GaN(0001) surface with hydrogen adatoms, reaction AlCH3(g) → AlCH3* (adsorption of a growth species), H adatoms at 0.75 per surface atom, 1.05 nm² cell
functional: r2SCAN+rVV10
remark: not checked against measurements
adsorption energy (negative if bound): -3.02 eV